Simulation summary

Q: What does r2SCAN shifted to the HSE06 gap give for KGaAs2O7 (P-1)?
A: The refractive index at 589 nm (at 51° from b) is 1.71, the refractive index at 589 nm (at 40° from a) is 1.71 and the refractive index at 589 nm (at 47° from b) is 1.74.

Q: What does r2SCAN+rVV10 shifted to the HSE06 gap give for RbGdCl4 (P2/c, no. 13)?
A: The refractive index at 589 nm (at 18° from c) is 1.62, the refractive index at 589 nm (along b) is 1.64 and the refractive index at 589 nm (at 27° from a) is 1.66.

Task: estimate the r2SCAN+rVV10 shifted to the HSE06 gap result for Cs4NaCuO2Se (P4/mmm, no. 123).
Answer: refractive index at 589 nm (across c) 1.93 and refractive index at 589 nm (along c) 1.94

Task: estimate the r2SCAN+rVV10 shifted to the HSE06 gap result for CsLiNpBr5 (P-1).
Answer: refractive index at 589 nm (at 17° from c) 1.77, refractive index at 589 nm (at 32° from b) 1.78 and refractive index at 589 nm (at 55° from a) 1.81

Q: What does r2SCAN+U shifted to the HSE06 gap give for LiBaCeBr6 (P-31c)?
A: The refractive index at 589 nm (across c) is 1.69 and the refractive index at 589 nm (along c) is 1.68.

Q: What does r2SCAN+rVV10 shifted to the HSE06 gap give for Li2ZrBr6 (P-31m)?
A: The refractive index at 589 nm (across c) is 2.08 and the refractive index at 589 nm (along c) is 2.06.

Q: What does r2SCAN shifted to the HSE06 gap give for Ca2YAgS4 (P2/m, no. 10)?
A: The refractive index at 589 nm (at 53° from a) is 2.41, the refractive index at 589 nm (along b) is 2.43 and the refractive index at 589 nm (at 33° from c) is 2.47.

Q: What does r2SCAN+rVV10 shifted to the HSE06 gap give for Sr3GeH2 (Cmcm, no. 63)?
A: The refractive index at 589 nm (along a) is 2.71, the refractive index at 589 nm (along b) is 4.46 and the refractive index at 589 nm (along c) is 2.71.

Task: estimate the r2SCAN+rVV10 shifted to the HSE06 gap result for Li2C5O5·2H2O (C2/c, no. 15).
Answer: refractive index at 589 nm (at 5° from c) 1.60, refractive index at 589 nm (nearly perpendicular to the bc plane) 2.51 and refractive index at 589 nm (along b) 2.65

Q: What does r2SCAN+rVV10 shifted to the HSE06 gap give for RbZnNpS3 (Cmcm, no. 63)?
A: The refractive index at 589 nm (along a) is 2.53, the refractive index at 589 nm (along b) is 2.18 and the refractive index at 589 nm (along c) is 2.49.

Task: estimate the r2SCAN shifted to the HSE06 gap result for LaCoN3 (P-1, no. 2).
Answer: refractive index at 589 nm (at 42° from b) 2.85, refractive index at 589 nm (at 32° from a) 3.19 and refractive index at 589 nm (at 36° from c) 4.83

Q: What does r2SCAN+rVV10 shifted to the HSE06 gap give for N2H4·H2O (P3121)?
A: The refractive index at 589 nm (across c) is 1.50 and the refractive index at 589 nm (along c) is 1.48.

Q: What does r2SCAN+rVV10 shifted to the HSE06 gap give for C10H8Br2CdN2 (Pban)?
A: The refractive index at 589 nm (along a) is 2.04, the refractive index at 589 nm (along b) is 1.96 and the refractive index at 589 nm (along c) is 1.68.

Task: estimate the r2SCAN+U+rVV10 shifted to the HSE06 gap result for TlAgCrCl6 (C2, no. 5).
Answer: refractive index at 589 nm (along c) 1.94, refractive index at 589 nm (perpendicular to the bc plane) 2.36 and refractive index at 589 nm (along b) 2.71

Task: estimate the r2SCAN+rVV10 shifted to the HSE06 gap result for Rb2SnTe2S (P-1).
Answer: refractive index at 589 nm (at 9° from a) 2.11, refractive index at 589 nm (at 30° from c) 2.31 and refractive index at 589 nm (at 33° from b) 2.57

Q: What does r2SCAN+rVV10 shifted to the HSE06 gap give for Tl2PuSbSe4 (P2/m, no. 10)?
A: The refractive index at 589 nm (at 30° from a) is 4.24, the refractive index at 589 nm (at 48° from c) is 4.46 and the refractive index at 589 nm (along b) is 4.56.

Task: estimate the r2SCAN+U+rVV10 shifted to the HSE06 gap result for ordered MnBr0.5Cl1.5 (C2/m, no. 12).
Answer: refractive index at 589 nm (perpendicular to the bc plane) 1.85, refractive index at 589 nm (along c) 1.90 and refractive index at 589 nm (along b) 1.90

Task: estimate the r2SCAN shifted to the HSE06 gap result for KHgInF6 (P-31c, no. 163).
Answer: refractive index at 589 nm (across c) 1.50 and refractive index at 589 nm (along c) 1.46

Task: estimate the r2SCAN+rVV10 shifted to the HSE06 gap result for C14H14O2Se (P-1, no. 2).
Answer: refractive index at 589 nm (at 36° from c) 1.61, refractive index at 589 nm (at 35° from a) 1.88 and refractive index at 589 nm (at 16° from b) 2.17

Task: estimate the r2SCAN+rVV10 shifted to the HSE06 gap result for PbAu2Cl8 (I422, no. 97).
Answer: refractive index at 589 nm (across c) 2.28 and refractive index at 589 nm (along c) 2.51

Q: What does r2SCAN+U shifted to the HSE06 gap give for Mn2GaCrO6 (P1, no. 1)?
A: The refractive index at 589 nm (at 33° from b) is 2.32, the refractive index at 589 nm (at 29° from c) is 2.58 and the refractive index at 589 nm (at 9° from a) is 2.72.

Task: estimate the r2SCAN shifted to the HSE06 gap result for CaLaGa3O7 (Cmm2, no. 35).
Answer: refractive index at 589 nm (along a) 1.81, refractive index at 589 nm (along b) 1.85 and refractive index at 589 nm (along c) 1.86

Task: estimate the r2SCAN shifted to the HSE06 gap result for Ba2GdCu5S6 (C2/m, no. 12).
Answer: refractive index at 589 nm (at 15° from a) 2.79, refractive index at 589 nm (along b) 2.90 and refractive index at 589 nm (at 17° from c) 2.90

Q: What does r2SCAN shifted to the HSE06 gap with spin–orbit coupling give for Cs2Pb(SO4)2 (R-3m, no. 166)?
A: The refractive index at 589 nm (across c) is 1.76 and the refractive index at 589 nm (along c) is 1.75.